We ran r2SCAN meta-GGA on a (101)-oriented surface of ZrO2 (zirconium(IV) oxide) [P42/nmc] (tetragonal structure, 17.8 Å slab, relaxed in the 1×1 cell, cut between atomic planes 1.17 Å apart, with O outermost on both sides) (remark: may be a surface state) and found that its ionization energy from the highest occupied level is 7.06 eV.